Calculated properties

When zinc-doped GaP (doping level 1×10¹⁷/cm³, strain +0.32%) is calculated with VASP (r²SCAN) (remark: the next with an even envelope), the energy splitting to the next level is 18.1 meV.
When silicon doped with 2×10¹³ cm⁻³ of aluminum at a strain of +0.315% is calculated with effective-mass theory with HSE06 parameters and dopant level (remark: the next with an even envelope), the energy splitting to the next level is 22.9 meV.
When InP with 2×10¹³ cm⁻³ Mg at +0.5% strain is calculated with effective-mass theory with HSE06 parameters and dopant level (remark: the next with an even envelope), the energy splitting to the next level is 23.4 meV.
When strained Si:Ga ([Ga] = 5×10¹⁶ cm⁻³, ε = +0.27%) is calculated with effective-mass theory with HSE06 parameters and dopant level (remark: the next with an even envelope), the energy splitting to the next level is 19.4 meV.
We ran effective-mass theory with HSE06 parameters and dopant level on GaP with 2×10¹³ cm⁻³ Mg at +0.6% strain (remark: the next with an even envelope) and found that its energy splitting to the next level is 32.6 meV.
When silicon strained by −0.1% and containing 7.5×10¹⁴ antimony atoms per cm³ is calculated with effective-mass theory with HSE06 parameters and dopant level (remark: the next with an even envelope), the energy splitting to the next level is 5.98 meV.
We ran effective-mass theory with HSE06 parameters and dopant level on Si-doped GaAs (1×10¹³ cm⁻³) under −0.31% strain (remark: the next with an even envelope) and found that its energy splitting to the next level is 12.4 meV.
When +0.3%-strained GaAs with Ge doping of 1.1×10¹⁵ cm⁻³ is calculated with VASP (r²SCAN) (remark: the next with an even envelope), the energy splitting to the next level is 12.3 meV.
When GaAs with 1×10¹³ cm⁻³ Hg at +0.3% strain is calculated with VASP (r²SCAN) (remark: the next with an even envelope), the energy splitting to the next level is 12.5 meV.